Calculated properties

compound  case  functional  remark  adsorbate-induced vacuum level shift relative to the adsorbate-free surface [eV]
α-cristobalite SiO2(101) with 4.9 single silanols per nm²  adsorbed product of the step O-MoCl4* + HCOOH → O-MoCl3(O2CH)* + HCl (earlier: MoCl5 binds at O-H and loses Cl as HCl), coverage 0.61 per nm²  r²SCAN on r²SCAN+rVV10 geometries  the product may have lower forms  -0.12
amorphous Al2O3 with a surface OH density of 7.2 nm⁻²  reacted HCOOH (split into CHO2 (on Al) and H (on O)), at a coverage of 0.90/nm²  r²SCAN on r²SCAN+rVV10 geometries  one small patch, and a learned potential made the glass; the surface is metastable, as it has a lower form; other products may be lower  -0.34
dimerized Si(100) (2×1) fully covered by OH/H pairs, one per dimer, with the OH groups in line along one side of the row  intact adsorbed ZrCl4, at a coverage of 0.85/nm²  r²SCAN on r²SCAN+rVV10 geometries  -  1.17
amorphous HfO2 with a surface OH density of 6.7 nm⁻²  intact adsorbed SiCl4, at a coverage of 0.84/nm²  r²SCAN on r²SCAN+rVV10 geometries  one small patch, and a learned potential made the glass; at best metastable, as a reacted form is lower  1.40